DFT results

Within harmonic transition-state theory on optB88-vdW//rev-vdW-DF2, CH3C(CH3)N* + O* → CH3C(CH2)N* + OH* on Mo(111) (remark: the same calculation in rev-vdW-DF2 missed its lab check on barriers) is found to have a base-10 logarithm of the per-site forward rate constant in s⁻¹ at 200 °C and unit coverages of 5.6, a base-10 logarithm of the per-site forward rate constant in s⁻¹ at 300 °C and unit coverages of 6.9, a base-10 logarithm of the per-site forward rate constant in s⁻¹ at 400 °C and unit coverages of 7.8 and a lg(k_rev/s⁻¹) at 300 °C, site-normalised, unit coverages of 8.1. CCCCHO* + O* → CCCCO* + OH* on Ru(10-11) was studied in harmonic transition-state theory on RPBE//rev-vdW-DF2, where its base-10 logarithm of the per-site forward rate constant in s⁻¹ at 200 °C and unit coverages equals -4.6, its base-10 logarithm of the per-site forward rate constant in s⁻¹ at 300 °C and unit coverages equals -1.3, its base-10 logarithm of the per-site forward rate constant in s⁻¹ at 400 °C and unit coverages equals 1.0 and its lg(k_rev/s⁻¹) at 300 °C, site-normalised, unit coverages equals 3.3. CH3CH2CHC* dissociation to CH3CHCHC* + H* at the (111) surface of rhodium was studied in harmonic transition-state theory on optB88-vdW//rev-vdW-DF2 (remark: the same calculation in rev-vdW-DF2 missed its lab check on barriers), where its base-10 logarithm of the forward reaction rate constant in s⁻¹ at 200 °C equals 5.2, its base-10 logarithm of the forward reaction rate constant in s⁻¹ at 300 °C equals 6.5, its base-10 logarithm of the forward reaction rate constant in s⁻¹ at 400 °C equals 7.4 and its lg(k_rev/s⁻¹) at 300 °C, site-normalised, unit coverages equals 6.7. Within harmonic transition-state theory on RPBE//rev-vdW-DF2, the reaction CH3N(CH)CH3* → CH3N(CH)CH2* + H* on Ir(111) is found to have a base-10 logarithm of the forward reaction rate constant in s⁻¹ at 200 °C of 3.8, a base-10 logarithm of the forward reaction rate constant in s⁻¹ at 300 °C of 5.4, a base-10 logarithm of the forward reaction rate constant in s⁻¹ at 400 °C of 6.5 and a lg(k_rev/s⁻¹) at 300 °C, site-normalised, unit coverages of 4.4.